DFT results

compound  symmetry  case  theory  remark  substitutional energy [eV]
Sr2Ag3Zn  Fmmm  Ga substituting for Zn, 1 in 6  vdW-DF-cx  doubtful: it includes the strain energy of another functional's geometry  -0.37